[PBE0-D4//rev-vdW-DF2] solid Cu2(C14H25N2O)2 (C14H25N2O has SMILES COC(=NC1CCCCC1)[N-]C1CCCCC1), molecular solid, P21/c, 2 f.u. per primitive cell (remark: the same calculation in rev-vdW-DF2 missed its lab check on differences between like compounds; melting and decomposition are ignored; this method overstates metal-organics' vapor pressures, on average over tenfold; a very soft mode may overstate the entropy and pressure): common logarithm of the equilibrium vapor pressure in Pa at 25 °C = -8.4, common logarithm of the equilibrium vapor pressure in Pa at 225 °C = 3.9, common logarithm of the equilibrium vapor pressure in Pa at 275 °C = 5.6, common logarithm of the equilibrium vapor pressure in Pa at 325 °C = 7.0, sublimation temperature at 1 Torr vapor pressure = 453 K
[r2SCAN-D4//rev-vdW-DF2] solid Cu(C7H10)(tfac) (C7H10 has SMILES C=C(C)C#CCC), molecular solid, P-1, 2 f.u. per primitive cell (remark: the same calculation in rev-vdW-DF2 missed its lab check on differences between like compounds; melting and decomposition are ignored; this method overstates metal-organics' vapor pressures, on average over tenfold): common logarithm of the equilibrium vapor pressure in Pa at 25 °C = -1.6, common logarithm of the equilibrium vapor pressure in Pa at 50 °C = -0.1, common logarithm of the equilibrium vapor pressure in Pa at 100 °C = 2.3, common logarithm of the equilibrium vapor pressure in Pa at 150 °C = 4.2, sublimation temperature at 1 Torr vapor pressure = 368 K
[r2SCAN+rVV10//rev-vdW-DF2] solid W(C4H6)3 (C4H6 has SMILES C=CC=C), molecular crystal, P63/m, Z = 2 per primitive cell, hypothetical packing taken from the Mo analogue, ordered model of a disordered structure (remark: the same calculation in rev-vdW-DF2 missed its lab check on differences between like compounds; melting and decomposition are ignored): common logarithm of the equilibrium vapor pressure in Pa at 25 °C = -2.2, common logarithm of the equilibrium vapor pressure in Pa at 75 °C = 0.1, common logarithm of the equilibrium vapor pressure in Pa at 125 °C = 1.9, common logarithm of the equilibrium vapor pressure in Pa at 175 °C = 3.3, sublimation temperature at 1 Torr vapor pressure = 405 K
[PBE0-D4//rev-vdW-DF2] solid Zn2(C10H24N3O)2(Me)2 (C10H24N3O has SMILES CN(C)CC([O-])(CN(C)C)CN(C)C), molecular crystal, space group P21/c, 2 formula units per primitive cell (remark: the same calculation in rev-vdW-DF2 missed its lab check on differences between like compounds; melting and decomposition are ignored; this method overstates metal-organics' vapor pressures, on average over tenfold): common logarithm of the equilibrium vapor pressure in Pa at 25 °C = -2.9, common logarithm of the equilibrium vapor pressure in Pa at 125 °C = 2.8, common logarithm of the equilibrium vapor pressure in Pa at 175 °C = 4.7, common logarithm of the equilibrium vapor pressure in Pa at 225 °C = 6.1, sublimation temperature at 1 Torr vapor pressure = 383 K